Simulation summary

Crystal & System & Theory & Remark & ΔBE(Zr 3d5/2) vs. the substrate peak [eV] \\
\hline
clean (-111)-oriented monoclinic ZrO2 surface & surface Zr atom (bonded to 5 O, and to O of the adsorbate; 1.1 Å below the adsorbate-free surface's top heavy atom) beside intact adsorbed CF3COOH, surface coverage 0.75 nm⁻² & HSE06 ΔSCF on r2SCAN+rVV10 geometries & its lab check passed, but had no case like this; at best metastable, as a reacted form is lower; a bond of the surface opens; less sure for a transition metal in a compound & -0.05 \\